Calculated properties

At the binary-encounter-Bethe (BEB) theory on G0W0 levels//ωB97X-D3(BJ) level, gaseous Mo(Me-amd)2 (name: bis(N,N'-dimethylacetamidinato)molybdenum) (remark: not checked against measurements) shows a total electron-impact ionization cross section at 50 eV of 39.1 Å², a total electron-impact ionization cross section at 70 eV of 40.8 Å², a total electron-impact ionization cross section at 100 eV of 39.4 Å², a total electron-impact ionization cross section at 200 eV of 31.0 Å², a total electron-impact ionization cross section at 500 eV of 18.1 Å² and a total electron-impact ionization cross section at 1000 eV of 11.0 Å².